{"formula": "K6CSe", "sg": "P-6m2", "case": "at 12 GPa", "xc": "PBEsol", "density of states within about 0.2 eV of the Fermi level [states/eV per atom]": 0.477}